We ran PBEsol on the (100) surface of Mn4GaAl (space group Cmmm) (3.9 Å film) (remark: doubtful) and found that its work function is 4.90 eV.
When the As_Ge defect in Cu₂Pd₆Ge (space group #12) (1 in 4) is calculated with SG4 (remark: doubtful: it includes the strain energy of another functional's geometry), the substitution energy is 0.62 eV.
We ran PBEsol on the (101) surface of Pt2Ni3Al5 (space group P4/mmm) (11.6 Å film) and found that its density of states within about 0.2 eV of the Fermi level is 0.434 states/eV per atom.
Measurements on bulk Al2O3 (α (corundum), R-3c) find a band gap of 9.0 eV (approximate value). We ran HSE06 on a (100)-oriented surface of Al₂O₃ (space group #36) (14.6 Å film) and found that its calculated smallest direct gap is 3.631 eV.
We ran HSE06 on the V_Nb (q = 0) defect (next to 4 C and 2 N) in NbZrCN (space group #25) (32-atom cell, from the pure elements) (remark: doubtful: it includes the strain energy of another functional's geometry) and found that its defect formation energy is 4.56 eV.
We ran PET-OMAD-S (machine-learned potential) on the (100) surface of In3Ga2P5 (space group I-4m2) (8.0 Å film) and found that its surface energy is 0.74 J/m2.
When NiCaSrSi₃ (space group #189) is calculated with PBEsol, the calculated band gap is 0.00 eV.
We ran PBEsol on Rh₂Ca₂Sb (space group #15) and found that its bulk modulus is 80 GPa.
We ran r²SCAN on a (112̄0)-oriented surface of CsCO₃ (space group #167) (8.9 Å film) and found that its mean distance to the nearest neighbour is 1.614 Å, its distance between the film's outermost nuclei is 7.435 Å and its shortest distance between two atoms is 1.257 Å.
When Zn substituting for As in Ti4As3 (space group I-43d) (1 in 12) is calculated with r²SCAN, the density of states within about 0.4 eV of the Fermi level is 0.686 states/eV per atom.
We ran MACE-MPA-0 (machine-learned potential) on NiIr₂Ti₃Si₃ (space group #189) and found that its bulk modulus is 175 GPa.
When the La_Cu (q = 0) defect in Cu₂Pt₃La (space group #191) (36-atom cell) is calculated with HISS, the density of states within about 0.4 eV of the Fermi level is 0.353 states/eV per atom.
We ran PBEsol on the V_Ga (q = 0) defect (site 3 of 3) in Ga₄CoIr₃Y₂ (space group #115) (30-atom cell, from the pure elements) and found that its defect formation energy is 1.64 eV.
When the (110) surface of Y3RhPd2InSn2 (space group Amm2) (7.1 Å film) is calculated with vdW-DF3-opt2 (remark: doubtful: it includes the strain energy of another functional's geometry), the surface energy is 1.50 J/m2.
We ran MACE-MPA-0 (machine-learned potential) on KRbSnI6 (space group Pc) and found that its bulk modulus is 8 GPa.
When AuCoS2 (space group R-3m) is calculated with r²SCAN, the lattice constant a is 3.357 Å, the lattice constant c is 20.69 Å, the density is 7.896 g/cm³, the mean distance to the nearest neighbour is 2.263 Å and the shortest distance between two atoms is 2.247 Å.